{"compound": "CdI2-type zirconium(IV) selenide", "method": "r2SCAN+rVV10", "C33 [GPa]": 37.25, "C44 [GPa]": 10.83, "ν_VRH": 0.219}